Crystal, Symmetry, System, Method, Remark, Result
Ca₃Ag₂Zn intermetallic, Cmmm, "neutral interstitial H atom, 24-atom cell, from the pure elements", r2SCAN, -, ΔEf -0.39 eV
ζ′-Au₅Sn, -, "Ta atom occupying an Au lattice site (next to 10 Au and 2 Sn), 1 in 20", PBEsol, -, mean density of states in a window of roughly ±0.4 eV centred on EF 0.353 states/eV per atom
SSeW, Pnma, "2D sheet, 3 layers", rev-vdW-DF2, -, ionization potential 5.10 eV
silver vanadium telluride (Ag₃VTe₄), Pmn2₁, "Ta atom occupying a vanadium lattice site, 1 in 4", LDA, doubtful: it includes the strain energy of another functional's geometry, energy of substitution 0.10 eV